DFT results

DFT (PBEsol) gives the (10-10) surface of TiPdAl (space group P63/mmc) (11.5 Å film) a density of electronic states g(E) within roughly 0.2 eV on either side of the Fermi level of 0.929 states/eV per atom.

DFT (r2SCAN) predicts that a neutral platinum vacancy defect in ZrIr$_{2}$Pt (space group P4/mmm, tetragonal) (32-atom cell, from the pure elements) has a defect formation energy of 3.47 eV.

DFT (r2SCAN) predicts that a neutral selenium vacancy defect in MgZn$_{2}$SSe$_{2}$ (space group I-4m2, tetragonal) (54-atom cell) has a theoretical maximum gap around the Fermi energy of 1.933 eV and a theoretical electronic gap between occupied and empty levels of 1.933 eV.

hybrid DFT (HSE06) gives Be2Zn3SSe4 (space group I-4m2) a theoretical band gap of 2.99 eV.

hybrid DFT (HSE06) gives cerium replacing strontium in tausonite (SrTiO$_{3}$) (12.5% Ce) a theoretical electronic gap between occupied and empty levels of 0.000 eV and a maximum local spin moment of 0.973 μB.

DFT (PBEsol) gives the (110) surface plane of Nb$_{2}$MoCo (space group P4/mmm, tetragonal) (6.7 Å film) a surface energy of 2.56 J/m2.

DFT-LDA predicts that the (001) surface plane of CoSe$_{2}$ (space group Fd-3m, cubic) (9.6 Å film) (remark: doubtful: it includes the strain energy of another functional's geometry) has a surface energy of 0.59 J/m2.

hybrid DFT (HSE06) gives a (110) film of Ti$_{3}$V (about 11 Å thick, with Zr for the outermost Ti) a theoretical band gap of 0.00 eV.

MS2 gives a neutral aluminum vacancy defect (site 2 of 4) in Ga$_{2}$Al$_{4}$P$_{3}$As$_{3}$ (space group Pm, monoclinic) (24-atom cell, from the pure elements) (remark: doubtful: it includes the strain energy of another functional's geometry) a defect formation energy of 4.57 eV.

hybrid DFT (HSE06) gives the (010) surface of AuAsTe (space group Cm) (6.0 Å film) (remark: doubtful: it includes the strain energy of another functional's geometry) a surface energy of 0.29 J/m2.

SevenNet-0 (machine-learned potential) predicts that a neutral cadmium interstitial in Cd$_{4}$SSe$_{3}$ (space group Pm, monoclinic) (32-atom cell, from the pure elements) has a defect formation energy of 1.09 eV.

HSEsol gives V5Cr4Ni (space group P4/mmm) a density of electronic states g(E) within roughly 0.2 eV on either side of the Fermi level of 0.585 states/eV per atom.

WC gives a neutral germanium vacancy defect (site 4 of 14) in SnGe$_{14}$Si (space group R3m, rhombohedral) (48-atom cell) a maximum local spin moment of 0.000 μB.

DFT (PBEsol) predicts that the (10-10) surface of Rb2PuCl6 (space group P-3m1) (6.3 Å film) has a conduction band minimum below the vacuum level of 4.74 eV.

r²SCAN+rVV10 predicts that cobalt replacing silicon (site 3 of 3) in Si$_{4}$GeSn$_{3}$ (space group Pmm2, orthorhombic) (1 in 16) has a density of electronic states g(E) within roughly 0.4 eV on either side of the Fermi level of 0.156 states/eV per atom.

AM05 gives Ni5Au (space group Cmmm) a magnetic moment per atom of 0.46 μB per atom.

optPBE-vdW gives CuAgGa$_{4}$As$_{2}$Te$_{4}$ (space group C222, orthorhombic) a formation enthalpy of -0.26 eV/atom.

DFT (r2SCAN) predicts that a neutral Se interstitial in Cd7S5Se2 (space group I-4m2) (28-atom cell, from the pure elements) has a defect formation energy of 1.73 eV.

HSE06+D3(BJ) predicts that a sheet of NbTe$_{3}$ (space group Cmcm, orthorhombic) (2 layers) has a theoretical band gap of 0.00 eV.

DFT (PBEsol) predicts that Ge3Si6C (space group R3m) has a length of lattice vector a of 3.749 Å, a cell length c of 46.25 Å, a D$_{calc}$ of 3.526 g/cm^3, a mean nearest-neighbor separation of 2.238 Å and a closest atom–atom distance of 1.907 Å.

hybrid DFT (HSE06) predicts that the (11-20) surface plane of MgCuP (space group P6$_{3}$mc, hexagonal) (5.9 Å film) (remark: doubtful: the cells may differ in a second way, such as a distortion that only some of them made, so their differences needn't come from the stated change) has a surface energy of 0.75 J/m2.

DFT (PBEsol) gives the (010) surface plane of Ca$_{6}$AuZn$_{5}$ (space group Cmmm, orthorhombic) (15.3 Å film) a theoretical band gap of 0.00 eV.

DFT (r2SCAN) gives iodine replacing tellurium (site 3 of 3) in Cu$_{2}$SiTe$_{3}$ (space group Cc, monoclinic) (1 in 18) a net magnetic moment of the simulation cell (spin only) of 1 μB and a maximum local spin moment of 0.223 μB.

TM predicts that MgYSc (space group P4/nmm) (remark: doubtful: it includes the strain energy of another functional's geometry) has a formation enthalpy of -0.01 eV/atom.